Computed values

tetragonal ordered Ba0.75Sr0.25FI [No. 107]
functional: PBE
remark: doubtful: the cell and its end members may not have kept one structure
energy of mixing ΔE_mix (reference states: BaFI and SrFI, both in space group P4/nmm): 8.815 meV/atom